DFT results

## gaseous LaPhCl2, name: dichloro(phenyl)lanthanum
B2GP-PLYP-D3(BJ)//ωB97X-D3(BJ) results
remark: not checked against measurements
vertical ionization energy: 8.91 eV
adiabatic ionization energy (the cation is rearranged): 7.45 eV
vertical electron affinity: 1.05 eV
adiabatic electron affinity (the anion is rearranged): 1.17 eV
anion vertical detachment energy (the anion is rearranged): 1.36 eV